Simulation summary

Sr3TiRuO7 [I4mm], neutral O-site vacancy (next to 2 Ru), 48-atom cell, from the pure elements by hybrid DFT (HSE06) (remark: doubtful: it includes the strain energy of another functional's geometry) → formation energy 2.98 eV